otherwise clean AlAs(110) surface, reaction In(CH3)2* → InCH3* + CH3* (decomposition of an adsorbed fragment; the group's CH3 moves to a surface Al atom that is three or more bonds from its site, and its In atom bonds to a surface As atom that is two bonds from its site) at two bonded surface atoms (Al-CH3 and As-In(CH3)2), 1.36 nm² surface cell by HSE06-D3(BJ)//r2SCAN+rVV10 (remark: r2SCAN+rVV10 missed its lab check on barriers) => reaction barrier 0.23 eV, E_a,rev 0.20 eV
anatase-phase TiO2(101) after fluorination, with 5.2 nm⁻² terminal F and 5.2 nm⁻² bridging F, etch step *TiF + *O + HF(g) + HF(g) → *TiF-F + *O-H + HF(g), where F is shared with Ti (HF splitting its H-F bond over TiF and O, with a second HF as the proton's relay), at a site with one Ti that starts bonded to O at 1.86, O at 1.93, O at 1.93, O at 1.96, O at 2.00 and F at 1.98 Å, 1.16 nm² cell by HSE06-D3(BJ)//r2SCAN+rVV10 (remark: not checked against measurements) => reaction barrier measured from the adsorbed initial state 1.21 eV, barrier height relative to the separated reactants 0.63 eV, backward barrier from the surface-bound products 0.21 eV, max(E_later − E_earlier) over all pairs of states on the reaction pathway, desorption included 1.30 eV
β-phase Si3N4 (10-10) surface functionalized with NH2 at 4.5 groups/nm² and NH at 4.5 groups/nm², etch step (*N)SiF3 + HF(g) + NH3(g) → *NH + NH3(g) + SiF4(g) (HF breaking the last Si-N back bond, with NH3 as the proton's relay; once the site has reacted with 2 HF; the site also has a dative bond to *NH2), 1.32 nm² surface cell by rev-vdW-DF2//r2SCAN+rVV10 (remark: r2SCAN+rVV10 missed its lab check on barriers) => reaction barrier measured from the adsorbed initial state 0.94 eV, barrier height relative to the separated reactants -0.56 eV, backward barrier from the surface-bound products 1.34 eV, max(E_later − E_earlier) over all pairs of states on the reaction pathway, desorption included 1.52 eV
H/Ge(110), reaction Ga(CH3)3(g) + H* → Ga(CH3)2* + CH4(g) (exchange with a surface group; the two bonds swap partners) at a surface Ge atom, 1.36 nm² surface cell by r2SCAN+rVV10 (remark: not checked against measurements) => activation energy with respect to the adsorbed reactant 1.03 eV, transition state energy with respect to the isolated reactants 0.59 eV, backward barrier from the adsorbed products 1.82 eV, max(E_j − E_i) over all states i and later states j of the reaction path, including the desorbed state 1.03 eV
α-cristobalite SiO2(101) at a hydroxyl coverage of 4.9 nm⁻² (one OH per silanol Si), reaction O-H* + Ti(OEt)4 → O-Ti(OEt)3* + EtOH (first ligand exchange), 1.63 nm² supercell by HSE06-D3(BJ)//r2SCAN+rVV10 (remark: r2SCAN+rVV10 missed its lab check on barriers) => ΔE‡ relative to the adsorbed reactants 0.40 eV, E_TS relative to the separated reactants -1.15 eV, backward activation energy from the adsorbed product complex 0.51 eV, overall barrier E_b (biggest climb from any state to a downstream state, up to and including desorption) 0.64 eV
bare GaN(10-10), etch step (*N)2(*NH)GaF → the surface without it + GaF(g) (GaF leaving; once the site has reacted with 1 HF), 0.99 nm² cell by r2SCAN+rVV10 (remark: not checked against measurements; a spin crossing wasn't calculated; it's only for a move to another site; the saddle may be that of another motion) => activation barrier 3.70 eV, backward barrier from the surface-bound products 0.10 eV, max(E_later − E_earlier) over all pairs of states on the reaction pathway, desorption included 6.49 eV
otherwise clean InSb(110) surface, reaction PH3(g) + CH3* → PH2* + CH4(g) (exchange with a surface group; the molecule's H atom bonds to the surface group's C atom, and the rest of the molecule stays on the surface) at a surface In atom, with an H-terminated Sb neighbour, 1.80 nm² supercell by ωB97M-V//r2SCAN+rVV10 (remark: not checked against measurements) => activation energy with respect to the adsorbed reactant 1.40 eV, transition state energy with respect to the isolated reactants 0.70 eV, backward barrier from the adsorbed products 1.56 eV
H-covered InP(001)-2×2, reaction GaCl3(g) + H* → GaCl2* + HCl(g) (exchange with a surface group; the molecule's Cl atom bonds to the surface group's H atom, and the rest of the molecule stays on the surface) at a surface P atom, one H on each dimer, 1.39 nm² cell by RPBE//r2SCAN+rVV10 (remark: not checked against measurements; the saddle may be that of another motion) => activation energy with respect to the adsorbed reactant 1.34 eV, transition state energy with respect to the isolated reactants 0.56 eV, backward barrier from the adsorbed products -0.07 eV, max(E_j − E_i) over all states i and later states j of the reaction path, including the desorbed state 1.41 eV